First-principles data

* distorted cubic TaN(100) without adsorbates, surface Ta atom (bonded to 3 N, and to O of the adsorbate; 0.1 Å above the adsorbate-free surface's top heavy atom) beside adsorbed atomic O, θ = 0.65 nm⁻²: r2SCAN on r2SCAN+rVV10 geometries (remark: the thin slab distorts; the surface is metastable, as it has a lower form; a lower magnetic state wasn't used; a bond of the surface opens) ground-state partial charge on Ta from Bader analysis 2.01 e, final-state partial charge on Ta from Bader analysis, including the charge of the core hole 1.66 e
* adsorbate-free Ta(110), surface Ta atom (bonded to H and 10 Ta, and to 2 Si of the adsorbate; 0.1 Å above the adsorbate-free surface's top heavy atom) beside reacted trisilylamine (split into H3NSi3 (on Ta) and 6 × H (on Ta)), θ = 0.81 nm⁻²: r2SCAN on r2SCAN+rVV10 geometries (remark: other products may be lower) ground-state partial charge on Ta from Bader analysis 0.32 e, final-state partial charge on Ta from Bader analysis, including the charge of the core hole -0.43 e